First-principles data

compound & space group & case & functional & computed E$_{g}$ [eV] & lab value \\
\hline
ordered In₀.₅Ga₀.₅AlS₃ & Pm & - & PBE0@PBE & 3.31 & - \\
tetragonal Zr$_{2}$GeSiO$_{8}$ & I$\bar{4}$, tetragonal & - & HSE06@PBE & 6.03 & - \\
tetragonal As$_{2}$Pd & I4/mmm, tetragonal & - & PBE+D3(BJ) & 0.00 & - \\
tetragonal Sn$_{2}$GeSiO$_{8}$ & I$\bar{4}$, tetragonal & - & AM05 & 1.21 & - \\
10H-ZnS & P6$_{3}$mc, hexagonal & uniaxially strained by -1% along [11$\bar{2}$0] & r²SCAN & 2.71 & unstrained ZnS (β, F-43m): band gap 3.6 eV (0 K) \\
tetragonal Zr$_{2}$CN & P4/mmm, tetragonal & uniaxially strained by -1.5% along [001] & PBE & 0.00 & - \\
orthorhombic ZnCdSn$_{2}$O$_{4}$ & Amm2, orthorhombic & - & HSE06 & 0.62 & - \\
tetragonal WCrO$_{4}$ & P$\bar{4}$2$_{1}$m, tetragonal & -1.5% (110) biaxial strain & PBEsol & 0.00 & - \\